First-principles data

| Compound | Space group | System | Theory | Remark | Work function [eV] |
|---|---|---|---|---|---|
| Ta₂Ni₃ intermetallic | #129 | (100)-oriented surface, 7.8 Å film | HSEsol | - | 4.20 |
| magnesium aluminum boride (MgAl₂B₆) | - | thin film exposing the (10-10) face, about 14 Å thick ({11-20} on the underlying hexagonal axes), with Sn for the outermost Al | DFT-PBEsol | doubtful | 3.91 |
| Mn₃Co intermetallic | #123 | (110)-oriented surface, 5.9 Å film | DFT-PBEsol | doubtful | 4.92 |
| hafnium chromium silicide (Hf₂CrSi₂) | #127 | (100)-oriented surface, 6.4 Å film | DFT-PBEsol | - | 3.87 |
| Ti₂TaRh₃ intermetallic | #123 | (110)-oriented surface, 6.2 Å film | DFT-PBEsol | - | 4.33 |
| PdSeS | #156 | 2D sheet, 3 layers | DFT (LDA) | doubtful | 4.87 |
| TiAuAl | F-43m | (110) surface, 10.7 Å film | DFT-PBEsol | - | 4.15 |
| La2AsTe | P4/mmm | (110) surface, 6.3 Å film | AM05 | - | 2.85 |
| RhNi₄ intermetallic | #87 | (110)-oriented surface, 7.9 Å film | DFT-HSE06 | doubtful | 4.19 |
| scandium niobium silicide (ScNb₂Si₂) | #127 | (100)-oriented surface, 6.9 Å film | DFT-HSE06 | - | 3.84 |
| Au₂Ag₁₂In₅ intermetallic | - | thin film exposing the (100) face, about 13 Å thick (on the ordered crystal's own axes) | DFT-r2SCAN | - | 4.26 |
| MgLaCu2Al | I-4m2 | (100) surface, 4.1 Å film | DFT-HSE06 | - | 2.96 |
| PtNi₃Al₄ intermetallic | #139 | (100)-oriented surface, 4.1 Å film | DFT-r2SCAN | - | 4.85 |
| barium yttrium cobalt phosphide (BaYCo₄P₄) | #123 | (101)-oriented surface, 10.6 Å film | DFT-HSE06 | - | 4.57 |
| Pd₇Ag₆ intermetallic | #166 | (10-11)-oriented surface, 4.4 Å film | DFT-r2SCAN | - | 4.57 |
| Mg₆RhAg₂ intermetallic | #164 | (0001)-oriented surface, 8.7 Å film | DFT-PBEsol | - | 3.10 |
| magnesium tin antimonide (MgSn₂Sb₂) | #36 | (100)-oriented surface, 9.5 Å film | DFT-r2SCAN | - | 3.98 |
| LaPtGe2 | Cmcm | (001) surface, 6.6 Å film | r²SCAN+SOC | - | 3.83 |
| SrMg2InGe | I4mm | (100) surface, 4.5 Å film | DFT-PBEsol | - | 3.21 |
| Sc2NS | P63/mmc | (11-20) surface, 8.3 Å film | DFT-r2SCAN | - | 2.89 |
| Co₄PtNi intermetallic | #191 | (11-20)-oriented surface, 8.0 Å film | DFT-HSE06 | doubtful: the cells may be in different spin or electronic states, so their differences needn't come from the stated change | 4.57 |
| Ta₄WRu intermetallic | - | thin film exposing the (110) face, about 9 Å thick, with Os for the outermost Ru | DFT-PBEsol | - | 4.67 |
| ScCu₃Ga₂ intermetallic | #194 | (10-10)-oriented surface, 7.2 Å film | DFT-PBEsol | - | 4.46 |
| (11-20)-oriented La₃N₂S surface | #164 | 9.5 Å film | DFT-r2SCAN | - | 2.03 |